{"formula": "α-cristobalite SiO2(101) surface with 4.9 single silanols/nm²", "case": "etch step (*O)3SnF + HF(g) → (*O)2SnF2···*OH (HF adding across the Sn-O back bond; Sn in place of the reacting Si atom), simulation box with 1.63 nm² in-plane area", "xc": "r2SCAN+rVV10", "Sn-F distance at the transition state (a bond that the reaction forms) [Å]": 2.15, "O-H distance at the transition state (a bond that the reaction forms) [Å]": 1.26, "F-H distance at the transition state (a bond that the reaction breaks) [Å]": 1.12, "lower bound on the transition state's imaginary frequency [cm-1]": 486}